Calculated properties

| formula | symmetry | case | method | remark | result |
|---|---|---|---|---|---|
| (112̄0) La₄Te₃S surface | No. 166 | 6.5 Å film | r2SCAN+rVV10 | doubtful: it includes the strain energy of another functional's geometry | surface energy per unit area 0.93 J m-2 |
| TaNbAs₂Se₂ | No. 15 | - | DFT (r2SCAN) | - | average volume per atom 19.0 Å3/atom |
| Ga₂AlB₂As₅ | No. 8 | - | hybrid DFT (HSE06) | - | theoretical widest band gap in the vicinity of the Fermi level 1.151 eV; theoretical energy gap between occupied and unoccupied states 1.151 eV |
| In₆Ga₂P₂As₅Te | No. 156 | far pair | DFT (r2SCAN) | - | theoretical energy gap between occupied and unoccupied states 0.000 eV |